Relaxed structures from a DFT study of an In vacancy near the interface of HfO2 on In-terminated InAs(001)

They can include metastable forms and reference structures, such as a clean host or a free molecule. Learned potentials proposed many of the starting structures, and made any amorphous part.

A periodic cell (As40H2Hf42In47O95, charge -3), relaxed in r2SCAN:
226
Lattice="12.2171 0 0 0 12.2171 0 -0.5656 0.4822 28.2393" pbc="T T T"
In 5.727 9.61 0.015
O 1.116 0.668 0.067
In 12.148 9.311 0.14
In 5.91 3.264 0.31
In 8.683 6.942 0.395
In 0.366 2.654 0.538
In 9.318 11.966 0.505
In 2.666 6.432 0.856
In 2.924 12.135 0.955
As 7.46 4.894 1.712
As 10.506 1.663 1.822
As 10.734 7.673 1.768
As 7.387 10.785 1.796
As 4.485 8 1.875
As 4.592 1.633 1.994
As 1.084 4.698 2.029
As 1.265 10.563 2.129
In 9.115 9.212 3.175
In 2.914 3.262 3.272
In 9.091 3.412 3.333
In 5.944 6.329 3.343
In 12.008 0.107 3.417
In 6.067 0.112 3.485
In 2.866 9.154 3.65
As 10.774 4.986 4.624
As 1.164 7.459 4.713
As 1.384 1.693 4.848
As 7.551 7.8 4.849
As 7.583 1.756 4.869
As 4.407 4.779 4.871
As 10.476 10.768 4.893
As 4.469 10.825 4.973
In 11.99 3.298 6.236
In 5.954 3.233 6.343
In 9.091 6.156 6.259
In -0.089 9.17 6.263
In 9.023 0.145 6.397
In 2.876 0.161 6.383
In 2.801 6.295 6.362
In 6.023 9.28 6.416
As 4.392 1.722 7.901
As 10.592 1.686 7.866
As 1.314 4.73 7.932
As 7.467 4.777 7.879
As 4.424 7.76 7.9
As 10.519 7.756 7.873
As 1.376 10.764 7.86
As 7.518 10.828 7.977
In 9.03 3.231 9.311
In -0.152 12.294 9.349
In 2.853 3.238 9.43
In -0.182 6.301 9.445
In 5.929 6.264 9.436
In 2.914 9.284 9.424
In 5.897 12.367 9.377
In 9.049 9.235 9.459
As 7.479 1.713 10.803
As 1.303 1.653 10.9
As 4.332 4.819 10.998
As 10.439 4.791 10.951
As 1.357 7.825 11.039
As 7.442 7.767 11.031
As 10.673 10.702 10.971
As 4.447 10.8 10.964
In 8.97 12.256 12.169
In 6.008 3.299 12.306
In 11.946 3.187 12.362
In 2.851 12.343 12.365
In 2.814 6.321 12.626
In 8.948 6.262 12.592
In 5.98 9.335 12.589
In 0 9.351 12.743
As 4.51 1.672 13.674
As 10.232 1.692 13.727
As 7.743 10.802 13.935
As 1.246 4.589 14.018
As 7.343 4.694 14.134
As 10.587 7.661 14.169
As 4.303 7.957 14.176
As 1.523 11.066 14.237
In 6.018 12.355 15.118
In 3.088 3.16 15.233
In 11.829 0.437 15.305
In 8.523 2.728 15.489
In 11.523 5.546 15.513
In 5.594 6.099 15.494
In 9.411 9.435 15.713
In 3.225 9.731 15.938
O 11.067 10.805 16.027
O 10.067 4.145 16.126
O 3.909 4.912 16.058
O 5.153 10.82 16.223
O 6.677 1.699 16.452
O 2.705 1.709 16.613
O -0.158 2.015 16.784
H 8.197 9.317 16.934
O 9.412 1.712 17.18
O 1.549 9.265 17.303
O 5.594 6.355 17.648
O 8.409 6.548 17.648
O 10.88 8.363 17.562
O 11.773 5.379 17.688
Hf -0.281 10.129 17.731
Hf 10.694 3.236 17.829
O 4.105 9.073 17.809
Hf 1.435 1.701 18.031
Hf 3.84 5.306 18.067
Hf 5.655 10.383 18.183
Hf 5.82 1.828 18.28
O 4.68 3.375 18.29
O 0.767 11.954 18.284
O 2.255 3.936 18.541
Hf 10.217 6.733 18.496
O 7.505 11.418 18.513
O 4.877 12.303 18.494
O 10.096 10.902 18.588
O 2.271 6.56 18.694
Hf 9.06 0.507 18.795
Hf 7.057 6.824 18.996
O 6.886 8.904 18.989
O 9.731 4.61 19.145
Hf 2.548 8.695 19.084
O 0.091 3.101 19.204
O 7.538 2.044 19.267
Hf 0.737 5.173 19.449
O 10.01 2.138 19.64
O 2.589 1.323 19.677
O 0.438 9.621 19.666
Hf 8.616 9.974 19.719
O 2.869 10.615 19.747
O 8.999 7.793 19.848
O 4.335 5.134 20.033
O 11.732 6.879 19.965
O 7.208 5.084 20.051
Hf 3.448 3.237 20.239
O 4.307 7.942 20.18
O 5.304 10.474 20.244
Hf 8.446 3.521 20.324
O 5.031 1.914 20.418
Hf 1.187 11.498 20.427
Hf 4.207 12.15 20.468
O 11.715 12.548 20.569
O 8.991 11.861 20.708
O 2.114 4.923 20.982
Hf 11.513 2.397 21.114
O 1.807 7.882 21.104
O 10.194 9.55 21.22
Hf -0.094 8.437 21.279
O -0.319 4.562 21.387
Hf 3.427 6.532 21.402
O 6.847 7.322 21.449
Hf 5.588 8.929 21.506
O 7.645 9.786 21.683
O 1.205 2.536 21.828
O 2.612 12.189 21.824
O 5.78 12.361 21.901
O 6.944 3.306 22.017
O 9.7 3.261 21.98
O 8.843 5.868 22.025
Hf 8.847 7.975 22.015
Hf 10.536 11.535 22.088
O 0.363 10.452 22.153
O 3.71 2.936 22.27
Hf 6.863 5.322 22.323
O 4.953 5.628 22.476
Hf 5.481 1.971 22.604
O 10.828 7.46 22.639
O 11.147 1.192 22.704
Hf 10.522 5.11 22.827
O 4.192 8.075 22.771
Hf 1.376 4.501 22.888
O 5.56 10.11 23.243
Hf 7.122 11.433 23.207
Hf 2.283 1.472 23.254
O 2.691 5.918 23.295
O 8.988 12.304 23.341
O 0.041 5.64 23.852
Hf 9.8 1.951 24.007
O 8.568 8.106 23.96
O 10.789 10.646 24.025
O 4.075 1.056 24.052
O 6.665 1.066 24.1
O 11.047 3.523 24.142
O 0.953 0.424 24.323
O 1.841 3.191 24.303
O 6.762 5.392 24.311
Hf 4.509 6.165 24.409
Hf 0.66 10.588 24.421
O 9.774 5.777 24.642
Hf 4.213 9.265 24.572
O 0.343 8.574 24.712
O 2.699 10.599 24.725
O 8.32 3.05 24.84
Hf 10.558 7.822 24.82
O 7.764 10.582 24.982
O 5.723 7.835 25.057
O 3.151 7.656 25.273
O 4.082 4.559 25.375
O 10.623 0.958 25.528
Hf 7.428 8.623 25.724
Hf 9.639 11.221 25.735
Hf 11.494 4.782 25.777
Hf 8.198 4.901 25.896
Hf 6.993 1.841 25.967
O 5.027 10.426 26.045
Hf 3.893 12.257 26.001
O 9.693 9.14 26.057
O 1.313 5.314 26.229
Hf 1.31 7.351 26.154
Hf 0.355 0.979 26.314
O 2.415 1.46 26.328
Hf 2.519 3.671 26.282
O 11.48 6.808 26.266
O 0.109 11.112 26.295
O 0.201 3.088 26.621
O 8.05 6.806 26.573
O 8.232 0.525 26.663
O 5.272 1.242 26.674
O 9.878 4.416 26.882
O 6.858 3.65 26.956
H 2.815 6.699 27.473
O 6.907 8.937 27.649
O 10.074 11.199 27.722
O 0.956 8.421 27.779
O 3.491 11.493 27.845
O 3.412 3.996 27.952

A periodic cell (As40H2Hf42In47O95, charge -2, net moment 1 μB), relaxed in r2SCAN:
226
Lattice="12.2171 0 0 0 12.2171 0 -0.5656 0.4822 28.2393" pbc="T T T"
In 5.748 9.63 0.01
O 0.976 0.704 0.064
In 5.911 3.27 0.277
In 12.207 2.691 0.367
In 8.62 6.876 0.435
In 9.308 11.9 0.478
In 2.89 0.035 0.849
In 2.786 6.523 0.789
As 10.684 7.925 1.639
As 7.406 4.885 1.745
As 1.263 4.629 1.778
As 7.374 10.779 1.825
As 10.4 1.616 1.866
As 4.552 8.027 1.912
As 4.587 1.652 1.972
As 1.295 10.636 2.09
In 2.934 3.226 3.335
In 11.855 6.137 3.3
In 9.044 9.241 3.313
In 11.991 0.11 3.426
In 8.977 3.357 3.369
In 5.958 6.331 3.438
In 6.018 0.116 3.507
In 2.901 9.236 3.587
As 1.339 1.715 4.845
As 7.479 1.762 4.92
As 4.39 4.771 4.896
As 1.244 7.659 4.874
As 10.459 10.809 4.925
As 10.262 4.946 5
As 7.592 7.734 4.955
As 4.459 10.824 5.01
In 11.939 3.319 6.277
In 2.844 0.185 6.423
In 8.967 0.175 6.425
In 2.811 6.238 6.432
In 5.999 3.344 6.498
In 11.911 9.161 6.471
In 6.027 9.256 6.487
As 7.622 5.052 7.674
As 10.234 7.534 7.698
As 10.525 1.724 7.889
As 4.363 1.755 7.909
As 4.392 7.756 7.936
As 1.328 10.777 7.864
As 1.244 4.756 7.957
As 7.506 10.835 8.012
In 8.915 3.375 9.228
In 5.868 0.171 9.392
In 5.971 6.179 9.381
In 11.898 6.402 9.389
In 9.093 9.161 9.407
In 2.871 9.296 9.443
In 12.018 12.321 9.361
In 2.812 3.256 9.453
As 7.466 1.765 10.761
As 1.264 1.668 10.908
As 10.405 4.808 10.932
As 4.309 4.84 10.988
As 1.301 7.828 11.02
As 7.408 7.769 11.001
As 10.637 10.7 10.954
As 4.419 10.811 10.963
In 8.948 12.292 12.122
In 5.985 3.311 12.295
In 11.902 3.213 12.357
In 2.822 12.353 12.364
In 2.776 6.333 12.606
In 8.919 6.283 12.569
In 5.959 9.32 12.565
In -0.026 9.363 12.735
As 4.487 1.682 13.665
As 10.216 1.687 13.727
As 7.704 10.838 13.888
As 1.217 4.603 14.014
As 7.335 4.694 14.127
As 10.555 7.679 14.167
As 4.281 7.955 14.168
As 1.511 11.062 14.239
In 5.988 12.366 15.112
In 3.061 3.168 15.22
In 11.823 0.433 15.297
In 8.518 2.728 15.488
In 11.498 5.564 15.512
In 5.58 6.092 15.478
In 9.358 9.506 15.633
In 3.229 9.725 15.936
O 11.048 10.813 16.046
O 10.064 4.142 16.139
O 3.901 4.904 16.068
O 5.159 10.817 16.23
O 6.676 1.695 16.455
O 2.713 1.719 16.614
O -0.158 2.003 16.793
H 8.236 9.336 16.937
O 9.408 1.705 17.196
O 1.56 9.265 17.314
O 10.911 8.348 17.605
O 11.777 5.372 17.7
O 5.605 6.34 17.65
O 8.423 6.537 17.666
Hf -0.287 10.11 17.729
Hf 10.698 3.228 17.829
O 4.12 9.063 17.816
Hf 1.443 1.697 18.029
Hf 3.855 5.296 18.069
Hf 5.672 10.372 18.181
Hf 5.833 1.821 18.28
O 4.689 3.367 18.31
O 0.78 11.949 18.299
Hf 10.23 6.724 18.511
O 7.521 11.407 18.536
O 4.893 12.294 18.5
O 2.266 3.925 18.554
O 10.112 10.902 18.624
O 2.283 6.549 18.701
Hf 9.072 0.502 18.807
Hf 7.063 6.81 18.998
O 6.901 8.89 19.001
Hf 2.564 8.686 19.08
O 0.098 3.093 19.213
O 9.74 4.595 19.164
O 7.544 2.035 19.28
Hf 0.752 5.163 19.446
O 2.592 1.302 19.683
O 10.02 2.125 19.656
O 0.451 9.621 19.677
Hf 8.631 9.966 19.729
O 2.889 10.598 19.76
O 9.014 7.788 19.869
O 4.347 5.125 20.048
O 11.748 6.864 19.987
O 7.222 5.079 20.077
Hf 3.459 3.229 20.239
O 4.329 7.922 20.188
O 5.326 10.464 20.249
Hf 8.458 3.51 20.332
O 5.036 1.904 20.433
Hf 1.206 11.503 20.403
Hf 4.224 12.136 20.467
O 11.718 12.531 20.587
O 8.991 11.856 20.752
O 2.126 4.916 20.992
Hf 11.523 2.386 21.116
O 1.829 7.871 21.117
O 10.211 9.544 21.245
Hf -0.07 8.425 21.275
O -0.304 4.546 21.401
Hf 3.448 6.519 21.412
O 6.868 7.312 21.477
Hf 5.604 8.913 21.504
O 7.661 9.774 21.7
O 1.219 2.527 21.831
O 2.631 12.18 21.83
O 5.798 12.354 21.904
O 9.712 3.246 21.999
O 6.959 3.296 22.035
O 8.868 5.86 22.044
Hf 8.865 7.965 22.022
Hf 10.56 11.52 22.096
O 0.388 10.453 22.174
O 3.717 2.931 22.282
Hf 6.891 5.313 22.34
O 4.982 5.617 22.5
Hf 5.494 1.969 22.603
O 11.169 1.179 22.719
O 10.848 7.453 22.656
Hf 10.547 5.102 22.826
O 4.219 8.063 22.782
Hf 1.402 4.48 22.892
Hf 2.305 1.461 23.236
O 5.574 10.114 23.24
Hf 7.143 11.418 23.172
O 2.718 5.894 23.314
O 9.024 12.266 23.419
O 0.072 5.64 23.852
Hf 9.828 1.947 24.009
O 8.592 8.075 23.979
O 4.08 1.056 24.08
O 6.687 1.066 24.092
O 11.079 3.519 24.146
O 10.83 10.628 24.056
O 0.994 0.419 24.344
O 1.86 3.172 24.321
O 6.819 5.368 24.342
Hf 4.531 6.15 24.423
Hf 0.711 10.585 24.389
Hf 4.256 9.259 24.57
O 9.811 5.757 24.675
O 0.377 8.579 24.706
O 2.736 10.587 24.715
Hf 10.582 7.827 24.816
O 8.362 3.038 24.873
O 7.75 10.547 24.973
O 5.753 7.824 25.073
O 3.182 7.651 25.261
O 4.117 4.542 25.401
O 10.642 0.949 25.541
Hf 7.465 8.593 25.741
Hf 9.608 11.209 25.679
Hf 11.55 4.803 25.751
Hf 8.245 4.878 25.909
Hf 6.999 1.83 25.958
Hf 3.904 12.252 26.004
Hf 1.347 7.357 26.117
O 9.7 9.137 26.051
O 5.039 10.429 26.066
O 1.354 5.326 26.213
Hf 0.359 0.989 26.31
Hf 2.539 3.666 26.294
O 11.517 6.821 26.265
O 0.219 11.101 26.334
O 2.427 1.456 26.425
O 0.237 3.108 26.601
O 8.082 6.771 26.614
O 8.222 0.5 26.655
O 5.279 1.244 26.685
O 9.972 4.371 26.941
O 6.891 3.642 26.97
H 2.901 6.709 27.422
O 6.93 8.913 27.674
O 10.093 11.186 27.681
O 1.026 8.442 27.752
O 3.49 11.493 27.857
O 3.399 4.037 27.978
In -0.422 9.983 28.217

A periodic cell (As40H2Hf42In47O95, charge -2, net moment 1 μB), relaxed in r2SCAN:
226
Lattice="12.2171 0 0 0 12.2171 0 -0.5656 0.4822 28.2393" pbc="T T T"
In 5.715 9.603 0.004
O 1.098 0.66 0.06
In 5.913 3.248 0.276
In 8.567 6.874 0.412
In 0.337 2.658 0.524
In 9.358 11.936 0.477
In 2.693 6.407 0.833
In 2.937 12.174 0.934
As 10.599 8.027 1.569
As 7.426 4.863 1.746
As 10.481 1.664 1.804
As 7.39 10.798 1.774
As 4.482 7.996 1.866
As 4.593 1.658 1.994
As 1.062 4.719 1.997
As 1.289 10.603 2.155
In 2.881 3.276 3.273
In 9.009 9.268 3.312
In 11.973 0.133 3.413
In 9.08 3.389 3.362
In 5.908 6.327 3.355
In 6.052 0.115 3.486
In 2.872 9.13 3.65
As 10.751 4.997 4.618
As 1.137 7.469 4.7
As 1.365 1.699 4.841
As 7.559 1.752 4.88
As 4.375 4.78 4.875
As 7.504 7.771 4.895
As 10.476 10.795 4.925
As 4.452 10.827 4.963
In 11.983 3.314 6.239
In 9.086 6.144 6.29
In -0.093 9.172 6.28
In 2.861 0.166 6.382
In 9.005 0.163 6.427
In 5.929 3.236 6.353
In 2.769 6.301 6.362
In 5.988 9.294 6.444
As 4.372 1.723 7.903
As 10.582 1.706 7.87
As 1.298 4.738 7.936
As 7.444 4.776 7.887
As 4.392 7.76 7.903
As 10.507 7.761 7.879
As 1.365 10.773 7.863
As 7.502 10.832 7.986
In 9.014 3.237 9.325
In 2.837 3.241 9.437
In 5.906 6.27 9.441
In 2.896 9.29 9.436
In -0.166 12.302 9.352
In 5.879 12.371 9.387
In 12.019 6.305 9.458
In 9.034 9.237 9.47
As 7.467 1.713 10.806
As 1.29 1.655 10.903
As 4.317 4.819 11
As 10.425 4.794 10.958
As 1.343 7.827 11.044
As 7.427 7.767 11.032
As 10.663 10.705 10.969
As 4.434 10.803 10.969
In 8.96 12.257 12.171
In 5.999 3.302 12.31
In 11.934 3.189 12.368
In 2.838 12.345 12.37
In 2.801 6.323 12.632
In 8.934 6.265 12.599
In 5.968 9.336 12.593
In -0.012 9.351 12.75
As 4.503 1.671 13.672
As 10.224 1.688 13.73
As 7.734 10.801 13.934
As 1.238 4.587 14.02
As 7.34 4.689 14.136
As 10.576 7.661 14.174
As 4.294 7.955 14.177
As 1.514 11.063 14.24
In 6.01 12.355 15.117
In 3.083 3.158 15.232
In 11.821 0.435 15.308
In 8.52 2.72 15.496
In 11.516 5.543 15.513
In 5.591 6.097 15.488
In 9.401 9.44 15.711
In 3.224 9.731 15.939
O 11.058 10.807 16.04
O 10.064 4.139 16.131
O 3.906 4.909 16.056
O 5.154 10.817 16.223
O 6.681 1.697 16.451
O 2.709 1.706 16.611
O -0.156 2.012 16.785
H 8.199 9.327 16.944
O 9.414 1.701 17.191
O 1.551 9.265 17.308
O 5.597 6.349 17.645
O 8.415 6.545 17.648
O 10.884 8.361 17.57
O 11.775 5.375 17.689
Hf -0.282 10.125 17.735
Hf 10.695 3.231 17.831
O 4.109 9.069 17.809
Hf 1.439 1.702 18.028
Hf 3.843 5.301 18.063
Hf 5.663 10.377 18.18
Hf 5.827 1.826 18.279
O 4.681 3.37 18.29
O 0.768 11.954 18.291
O 2.257 3.929 18.54
Hf 10.221 6.728 18.496
O 7.512 11.412 18.529
O 4.885 12.299 18.492
O 10.102 10.902 18.613
O 2.274 6.553 18.696
Hf 9.066 0.504 18.808
Hf 7.059 6.816 18.993
O 6.888 8.896 18.997
O 9.736 4.605 19.15
Hf 2.554 8.691 19.081
O 0.092 3.097 19.209
O 7.542 2.04 19.272
Hf 0.742 5.166 19.445
O 10.014 2.133 19.648
O 2.587 1.312 19.678
O 0.44 9.623 19.673
Hf 8.619 9.969 19.726
O 2.874 10.609 19.749
O 9.007 7.793 19.851
O 4.338 5.128 20.032
O 11.738 6.873 19.968
O 7.212 5.077 20.052
Hf 3.453 3.233 20.233
O 4.312 7.931 20.175
O 5.308 10.468 20.241
Hf 8.454 3.517 20.328
O 5.033 1.91 20.417
Hf 1.195 11.504 20.416
Hf 4.213 12.144 20.462
O 11.711 12.535 20.581
O 8.985 11.86 20.743
O 2.118 4.914 20.982
Hf 11.515 2.391 21.117
O 1.814 7.877 21.108
O 10.201 9.546 21.237
Hf -0.086 8.427 21.273
O -0.315 4.556 21.393
Hf 3.432 6.523 21.398
O 6.855 7.313 21.448
Hf 5.593 8.917 21.495
O 7.649 9.775 21.685
O 1.206 2.53 21.831
O 2.62 12.185 21.824
O 5.792 12.359 21.889
O 6.952 3.299 22.017
O 9.707 3.253 21.99
O 8.854 5.858 22.023
Hf 8.855 7.962 22.012
Hf 10.548 11.524 22.097
O 0.377 10.453 22.166
O 3.713 2.928 22.27
Hf 6.871 5.316 22.317
O 4.961 5.615 22.472
Hf 5.49 1.969 22.596
O 10.837 7.454 22.643
O 11.147 1.184 22.711
Hf 10.529 5.101 22.829
O 4.207 8.062 22.767
Hf 1.382 4.495 22.889
Hf 2.299 1.471 23.242
O 5.561 10.114 23.228
Hf 7.13 11.42 23.171
O 2.7 5.907 23.298
O 9.013 12.263 23.411
O 0.05 5.637 23.855
Hf 9.821 1.942 24.024
O 8.572 8.085 23.959
O 4.084 1.055 24.058
O 6.676 1.058 24.087
O 10.822 10.633 24.055
O 11.058 3.518 24.155
O 0.968 0.423 24.323
O 1.846 3.183 24.307
O 6.776 5.382 24.309
Hf 4.524 6.158 24.4
Hf 0.704 10.585 24.386
O 9.785 5.775 24.65
Hf 4.236 9.26 24.561
O 0.362 8.582 24.708
O 2.727 10.599 24.691
O 8.331 3.035 24.845
Hf 10.569 7.825 24.812
O 5.737 7.827 25.046
O 7.733 10.557 24.969
O 3.167 7.653 25.261
O 4.105 4.552 25.378
O 10.645 0.936 25.539
Hf 7.442 8.599 25.724
Hf 9.596 11.205 25.68
Hf 11.505 4.792 25.778
Hf 8.21 4.885 25.889
Hf 6.997 1.823 25.954
O 9.671 9.135 26.037
Hf 3.9 12.255 25.992
Hf 1.333 7.348 26.129
O 5.022 10.422 26.052
O 1.327 5.316 26.222
Hf 0.379 1.009 26.296
O 2.436 1.474 26.346
Hf 2.537 3.679 26.276
O 11.496 6.818 26.262
O 0.252 11.112 26.331
O 0.216 3.095 26.623
O 8.04 6.778 26.591
O 8.234 0.501 26.651
O 5.281 1.23 26.682
O 9.893 4.408 26.887
O 6.864 3.634 26.951
H 2.842 6.7 27.453
O 6.88 8.907 27.65
O 10.115 11.174 27.681
O 1.008 8.439 27.752
O 3.48 11.489 27.843
O 3.409 4.02 27.961
In -0.331 10.045 28.198

A periodic cell (As40H2Hf42In47O95, charge -1), relaxed in r2SCAN:
226
Lattice="12.2171 0 0 0 12.2171 0 -0.5656 0.4822 28.2393" pbc="T T T"
O 1.118 0.622 0.104
In 5.925 3.24 0.274
In 8.704 6.971 0.374
In 0.405 2.649 0.527
In 9.335 12.018 0.457
In 2.626 6.46 0.838
In 2.924 12.116 0.931
As 7.471 4.934 1.696
As 10.762 7.745 1.708
As 10.581 1.663 1.843
As 4.596 7.931 1.774
As 7.409 10.852 1.77
As 4.595 1.632 1.973
As 1.083 4.703 2.022
As 1.208 10.471 2.154
In 9.129 9.27 3.115
In 2.943 3.284 3.226
In 9.248 3.565 3.195
In 3.343 9.621 3.27
In 5.987 6.321 3.399
In 12.045 0.109 3.485
In 6.221 0.278 3.46
As 0.425 6.913 4.528
As 1.421 1.727 4.844
As 7.589 7.843 4.831
As 7.71 1.947 4.865
As 4.355 4.819 4.854
As 10.439 10.785 4.883
As 10.86 5.069 4.961
As 4.644 10.996 5.035
In 2.521 6.231 6.208
In 11.938 8.997 6.188
In 5.915 3.263 6.33
In 2.833 0.154 6.404
In 8.986 0.168 6.389
In -0.1 3.223 6.423
In 9.014 6.293 6.434
In 6.02 9.239 6.442
As 4.273 7.712 7.749
As 1.306 10.648 7.728
As 4.379 1.719 7.889
As 10.555 1.663 7.892
As 7.42 4.769 7.896
As 1.331 4.741 8.045
As 10.466 7.797 8.023
As 7.488 10.839 7.974
In 9.003 3.233 9.344
In -0.159 12.214 9.304
In 5.818 6.286 9.377
In 2.877 9.265 9.369
In 5.866 12.365 9.389
In 2.884 3.207 9.49
In 12.003 6.298 9.535
In 8.971 9.291 9.554
As 7.453 1.705 10.808
As 1.276 1.605 10.865
As 4.401 10.778 10.929
As 4.323 4.828 11.016
As 10.403 4.774 10.983
As 1.351 7.84 11.049
As 7.353 7.754 11.013
As 10.663 10.714 10.998
In 8.944 12.259 12.194
In 6 3.3 12.322
In 11.931 3.148 12.358
In 2.826 12.322 12.361
In 2.784 6.321 12.647
In 8.888 6.266 12.593
In 5.933 9.339 12.593
In -0.012 9.347 12.772
As 4.492 1.657 13.658
As 10.214 1.685 13.743
As 7.724 10.774 13.933
As 1.23 4.561 14.005
As 7.328 4.688 14.147
As 10.56 7.646 14.159
As 4.275 7.955 14.184
As 1.509 11.065 14.249
In 6.008 12.346 15.111
In 3.086 3.151 15.232
In 11.81 0.433 15.321
In 8.511 2.72 15.508
In 11.509 5.528 15.506
In 5.578 6.1 15.494
In 9.423 9.396 15.757
In 3.219 9.732 15.951
O 11.058 10.798 16.038
O 10.055 4.138 16.133
O 3.898 4.906 16.056
O 5.144 10.817 16.224
O 6.674 1.694 16.442
O 2.706 1.704 16.611
O -0.16 2.014 16.787
H 8.158 9.336 16.927
O 9.412 1.702 17.193
O 1.549 9.262 17.312
O 5.594 6.346 17.647
O 8.412 6.552 17.649
O 10.861 8.368 17.553
O 11.771 5.377 17.683
Hf -0.278 10.132 17.741
Hf 10.692 3.234 17.836
O 4.11 9.067 17.816
Hf 1.437 1.704 18.03
Hf 3.842 5.296 18.067
Hf 5.663 10.378 18.183
Hf 5.823 1.824 18.277
O 4.677 3.367 18.289
O 0.763 11.953 18.285
O 2.254 3.926 18.545
Hf 10.219 6.729 18.498
O 7.509 11.415 18.531
O 4.882 12.298 18.494
O 10.098 10.902 18.612
O 2.274 6.551 18.698
Hf 9.062 0.505 18.811
Hf 7.057 6.82 18.994
O 6.891 8.898 19.001
Hf 2.556 8.688 19.087
O 0.089 3.101 19.21
O 9.733 4.61 19.152
O 7.538 2.046 19.27
Hf 0.742 5.172 19.447
O 2.58 1.307 19.681
O 10.01 2.138 19.651
O 0.439 9.623 19.673
Hf 8.618 9.971 19.732
O 2.872 10.608 19.752
O 9.006 7.79 19.859
O 4.335 5.122 20.037
O 11.739 6.879 19.962
O 7.214 5.087 20.063
Hf 3.445 3.231 20.24
O 4.316 7.927 20.185
O 5.308 10.466 20.244
Hf 8.45 3.519 20.33
O 5.028 1.91 20.419
Hf 1.195 11.505 20.42
Hf 4.211 12.141 20.463
O 11.713 12.542 20.579
O 8.982 11.863 20.744
O 2.114 4.918 20.989
Hf 11.515 2.397 21.118
O 1.816 7.877 21.11
O 10.201 9.548 21.236
Hf -0.083 8.432 21.276
O -0.314 4.561 21.399
Hf 3.432 6.522 21.406
O 6.858 7.321 21.468
Hf 5.593 8.92 21.504
O 7.652 9.78 21.693
O 1.208 2.534 21.834
O 2.618 12.185 21.831
O 5.787 12.356 21.894
O 6.949 3.303 22.017
O 9.705 3.257 21.995
O 8.853 5.867 22.042
Hf 8.859 7.969 22.019
Hf 10.55 11.531 22.094
O 0.38 10.453 22.163
O 3.707 2.927 22.277
Hf 6.871 5.321 22.321
O 4.961 5.62 22.478
Hf 5.486 1.973 22.589
O 10.842 7.452 22.645
O 11.154 1.19 22.714
Hf 10.534 5.11 22.833
O 4.203 8.07 22.779
Hf 1.384 4.495 22.898
Hf 2.287 1.467 23.245
O 5.574 10.111 23.244
Hf 7.134 11.428 23.172
O 2.705 5.906 23.31
O 9.014 12.281 23.408
O 0.055 5.641 23.87
Hf 9.813 1.96 24.01
O 8.605 8.115 23.979
O 10.82 10.638 24.031
O 4.074 1.055 24.067
O 6.673 1.07 24.08
O 11.064 3.523 24.157
O 1.847 3.18 24.317
O 6.768 5.403 24.318
O 0.974 0.416 24.355
Hf 4.532 6.153 24.412
Hf 0.69 10.574 24.401
Hf 4.23 9.262 24.563
O 9.789 5.775 24.656
O 0.372 8.565 24.706
O 2.719 10.593 24.719
O 8.329 3.065 24.838
Hf 10.586 7.819 24.818
O 7.768 10.57 24.972
O 5.737 7.84 25.066
O 3.179 7.645 25.281
O 4.106 4.544 25.385
O 10.647 0.959 25.53
Hf 7.442 8.619 25.703
Hf 9.626 11.237 25.673
Hf 11.504 4.776 25.788
Hf 6.982 1.857 25.936
Hf 8.217 4.909 25.89
O 5.044 10.449 26.033
Hf 3.9 12.27 25.983
Hf 1.339 7.328 26.125
O 9.767 9.168 26.076
O 1.327 5.295 26.242
Hf 0.362 0.954 26.32
Hf 2.542 3.66 26.282
O 11.501 6.805 26.271
O 0.156 11.077 26.321
O 2.421 1.454 26.376
O 8.226 0.555 26.636
O 0.21 3.065 26.643
O 8.07 6.818 26.575
O 5.271 1.256 26.683
O 9.888 4.416 26.897
O 6.863 3.661 26.955
H 2.829 6.687 27.489
O 6.946 8.972 27.64
O 10.09 11.267 27.684
O 0.98 8.421 27.75
O 3.501 11.475 27.846
O 3.419 4.009 27.968
In 11.555 9.776 28.164
In 5.224 10.148 28.198
